DFT results

Within r²SCAN+rVV10, an isolated slab with 5 metal-atom layers built from bulk ferroelectric Pca21 ZrO2 in the (111) orientation (polar axis c, with 4 H2O taken up on each face and 1 × (H⁺ taken off on the positive face and H⁺ added on the negative face) per 46 Å² cell) (remark: not checked against measurements; some molecules are loosely bound and turn easily; sensitive to the arrangement of H; the k-mesh can miss a band edge) is found to have a bulk-referenced electron affinity (positive polarization face) of 1.87 eV and a χ (bulk CBM, P⁻ surface) of 1.03 eV. Within one-shot HSE06 on r²SCAN+rVV10 orbitals and geometries, a free-standing (112) slab of tetragonal (P42/nmc) Hf0.5Zr0.5O2 with 10 cation layers (indexed on a 3.6 × 3.6 × 5.2 Å cell, Hf and Zr in alternate planes, bare) (remark: not checked against measurements; it may have no barrier to the lower form; only metastable; the k-mesh can miss a band edge) is found to have a bulk-referenced electron affinity (average of the two surfaces) of 1.88 eV. a free-standing (112) film of 12 cation layers cut from tetragonal (P42/nmc) HfO2 (indexed on a 3.6 × 3.6 × 5.2 Å cell, bare, held to its symmetry) was studied in r²SCAN+rVV10 (remark: not checked against measurements; keeps its phase only while its symmetry is held; the k-mesh can miss a band edge), where its bulk-referenced electron affinity (average of the two surfaces) equals 0.96 eV.